WMo2ReS8 (Pmm2), neutral S vacancy (next to 1 Mo and 2 Re), 24-atom cell, from the pure elements; rev-vdW-DF2; defect formation energy 1.60 eV
A15 AuZr$_{3}$ (Pm-3n, #223), neutral point defect $\mathrm{C_{i}}$, Zr-rich limit, 32-atom supercell; LDA (remark: doubtful: it includes the strain energy of another functional's geometry); defect formation energy 0.85 eV